Simulation summary

We ran DFT (r2SCAN) on F substituting for O in Ti4Ni2O [Fd-3m] (1 in 4) and found that its energy of substitution is 2.14 eV.
When Cd_{Ca} in calcia (1 of 16 replaced) is calculated with DFT (LDA) (remark: doubtful: it includes the strain energy of another functional's geometry), the energy of substitution is 4.04 eV.
We ran r²SCAN+SOC on S_{P} in Ti₄P₃ [I-43d] (1 of 12 replaced) and found that its energy of substitution is -0.04 eV.
We ran AM05 on Pb_{Si} in CsCl-type iron monosilicide (1 of 16 replaced) (remark: doubtful: it includes the strain energy of another functional's geometry) and found that its energy of substitution is 5.38 eV.
When Ag_{Na} (6-fold site) in Fr₂Na₃I₅ [C2/m] (1 of 9 replaced) is calculated with DFT (r2SCAN), the energy of substitution is 2.64 eV.
When P substituting for Ge in GeSi4 [I41/a] (1 in 8) is calculated with optB88-vdW (remark: doubtful: it includes the strain energy of another functional's geometry), the energy of substitution is 0.38 eV.
We ran PET-OMat-S (machine-learned potential) on Si_{As} (site 5 of 6) in Ga₅BAs₆ [P1] (1 of 24 replaced) and found that its energy of substitution is 0.49 eV.
We ran r²SCAN+D3(BJ)-ATM on Ir_{Cu} in stannite copper zinc tin selenide (1 of 8 replaced) (remark: doubtful: it includes the strain energy of another functional's geometry) and found that its energy of substitution is 2.54 eV.
When Bi_{Ti} in TiAu₄ [C2/m] (1 of 6 replaced) is calculated with DFT (PBEsol), the energy of substitution is 2.34 eV.
We ran WC on S_{N} in V₃PdN [R-3m] (1 of 7 replaced) (remark: doubtful: it includes the strain energy of another functional's geometry) and found that its energy of substitution is 3.82 eV.
When Hf_{Ti} (site 2 of 2) in Ti₃VC₃ [Cmcm] (1 of 12 replaced) is calculated with DFT (r2SCAN), the energy of substitution is 0.11 eV.
When Ni_{Au} (14-fold site) in Au₈Cu₄Bi [C2/m] (1 of 16 replaced) is calculated with DFT (PBEsol), the energy of substitution is 0.48 eV.
We ran PET-OMat-S (machine-learned potential) on Cd_{Ge} in Fe₁₃Ge₃ [Pm-3m] (1 of 6 replaced) and found that its energy of substitution is 1.89 eV.
When N_{O} in SrScPO [Pmc2₁] (1 of 8 replaced) is calculated with GAM (remark: doubtful: it includes the strain energy of another functional's geometry), the energy of substitution is 4.80 eV.
We ran PET-OMat-S (machine-learned potential) on Cu substituting for Zn in SrLa3Zn2 [P4/mmm] (1 in 8) and found that its energy of substitution is 0.48 eV.
We ran r²SCAN+rVV10+SOC on Cl substituting for S in AgCu2TiS4 [I-42m] (1 in 16) (remark: doubtful: it includes the strain energy of another functional's geometry) and found that its energy of substitution is -1.04 eV.
When Ge_{As} (next to 1 Al and 3 Ga) in GaAl₅As₃Sb₃ [P3m1] (1 of 12 replaced) is calculated with r²SCAN+SOC, the energy of substitution is 1.26 eV.
When Re substituting for Nb in NbS [P3m1] (1 in 18) is calculated with hybrid DFT (HSE06) (remark: doubtful: it includes the strain energy of another functional's geometry), the energy of substitution is 3.05 eV.
We ran WC on Bi_{S} in KLiS [P6₃/mmc] (1 of 8 replaced) (remark: doubtful: it includes the strain energy of another functional's geometry) and found that its energy of substitution is 3.67 eV.
When Ag substituting for Hg in Na2HgSnSe4 [I-4] (1 in 4) is calculated with DFT (r2SCAN), the energy of substitution is 0.83 eV.
We ran MACE-MPA-0 (machine-learned potential) on P_{S} (next to 3 W) in W₃VS₆Se₂ [Imm2] (1 of 12 replaced) (remark: doubtful: it includes the strain energy of another functional's geometry) and found that its energy of substitution is 1.27 eV.
When As substituting for S (site 4 of 4) in AgS2 [Cc] (1 in 24) is calculated with r²SCAN+rVV10+SOC (remark: doubtful: it includes the strain energy of another functional's geometry), the energy of substitution is 1.29 eV.
We ran DFT (PBEsol) on Na substituting for Ca in Ba2CaBiO6 [R-3] (1 in 4) and found that its energy of substitution is 5.15 eV.
We ran GAM on Mg substituting for Na in Na2LiAu3 [P63/mmc] (1 in 12) and found that its energy of substitution is 0.44 eV.